WC gives A15 Ti$_3$Pd a D(E) averaged from about 0.4 eV below to about 0.4 eV above E$_F$ of 1.367 states/eV per atom.

rev-vdW-DF2 gives a sheet of zinc metastannate (two layers, turned 180°, O over a deeper O) a calculated energy gap of 0.00 eV.

PET-MAD-S 1.6 (machine-learned potential) predicts that BaPtSnGe2 (I4mm) has a cell volume per atom of 23.6 A^3/atom.

hybrid DFT (HSE06) gives V2IrRh (Cmmm) (1 + 1 superlattice) a formation energy of -0.66 eV atom⁻¹.

EAM (force field) predicts that Fe$_2$Pt$_3$Ni (P4/mmm) has a cell volume per atom of 12.8 A^3/atom.

DFT (LDA) gives a sheet of SnAt$_2$ (two layers, turned 180°, At over At) an ionization potential of 5.38 eV.

DFT (r2SCAN) gives Ag$_3$Au$_3$Sn$_2$ (Pmm2) (1 + 1 superlattice) a cell volume per atom of 19.1 A^3/atom.

DFT-PBEsol gives Ru$_3$AsP (P-3m1) (2 + 2 superlattice) a D(E) averaged from about 0.4 eV below to about 0.4 eV above E$_F$ of 0.675 states/eV per atom.

RPA@r2SCAN predicts that CrGeO$_2$ (R-3m) has a formation energy of -1.59 eV atom⁻¹.

SevenNet-0 (machine-learned potential) gives U$_2$SbAsSe$_2$ (P2$_1$/m) (2 + 2 superlattice) a cell volume per atom of 23.4 A^3/atom.

LDA+U predicts that InBiV2O8 (I-4) (1 + 1 superlattice) has a reciprocal of the direction-averaged inverse hole effective mass of 3.011 m_e and a median optical transition energy of 5.456 eV.

DFT (r2SCAN) predicts that AlB2-type niobium diboride has a mass density of 6.867 g/cc, a nearest-neighbor distance averaged over all atoms of 2.008 angstrom, an a of 3.103 angstrom, a lattice parameter c of 3.322 angstrom and a mean Nb–neighbor distance (12 nearest neighbors) of 2.443 angstrom. In experiments on it, the density is 6.98 g/cm³ (hexagonal) and a = 3.089, c = 3.303 Å (ε, hexagonal).